First-principles data

rhombohedral PbSnSe₂(112̄0) in R3̄m, #166 (6.4 Å film) was studied in PBE (remark: doubtful: it includes the strain energy of another functional's geometry), where its surface energy equals 0.5 J m⁻². Within PBE+D3(BJ), orthorhombic GeSiO₄(100) in Cmmm, #65 (12.1 Å film) (remark: doubtful: it includes the strain energy of another functional's geometry) is found to have a surface energy of 1.4 J m⁻². Within PBEsol, orthorhombic TlSbSn₂O₆(010) in Amm2, #38 (8.6 Å film) is found to have a surface energy of 0.7 J m⁻². eta2-AlCu(100) (13.7 Å film) was studied in EAM (force field), where its surface energy equals 1.2 J m⁻². tetragonal Fe₂CoPd(110) in P4/mmm, #123 (3.9 Å film) was studied in PBE, where its surface energy equals 1.9 J m⁻². hexagonal ScHfSi(112̄0) in P6₃/mmc, #194 (9.3 Å film) was studied in optB88-vdW (remark: doubtful: it includes the strain energy of another functional's geometry), where its surface energy equals 1.5 J m⁻². Within PBE+D3, rhombohedral GaP(0001) in R3̄m, #166 (6.4 Å film) is found to have a surface energy of 1.1 J m⁻². In the lab, GaP (F-43m) shows a surface energy of 2 J/m² (single crystal, (111) face, indentation bend fracture). Within WC, rhombohedral FePt(112̄0) in R3̄m, #166 (8.1 Å film) (remark: doubtful: it includes the strain energy of another functional's geometry) is found to have a surface energy of 2.4 J m⁻².